{"formula": "Ru(CH2CHCHCH2)(PhEt) adsorbed on Ru(0001) precovered with 7.5 CO per nm²", "case": "1.59 nm² cell, PhEt: ethylbenzene", "xc": "r2SCAN+rVV10//rev-vdW-DF2", "remark": "the same calculation in rev-vdW-DF2 missed its lab check on clean surfaces; an adsorbate's ring lies on the surface, and has nearly left its metal; an adsorbed state may be short-lived", "ΔE_ads (negative for stable adsorption) [eV]": -2.68}
{"formula": "N2O adsorbed on Rh(111) precovered with 1.9 (MeCp) per nm²", "case": "1.57 nm² cell", "xc": "RPBE//rev-vdW-DF2", "remark": "the same calculation in rev-vdW-DF2 missed its lab check on clean surfaces", "ΔE_ads (negative for stable adsorption) [eV]": 0.16}
{"formula": "HF adsorbed on Al-terminated RuAl(100) precovered with 14.9 F per nm²", "case": "1.07 nm² cell", "xc": "r2SCAN+rVV10//rev-vdW-DF2", "remark": "the same calculation in rev-vdW-DF2 missed its lab check on clean surfaces; the surface itself rearranges", "ΔE_ads (negative for stable adsorption) [eV]": -0.37}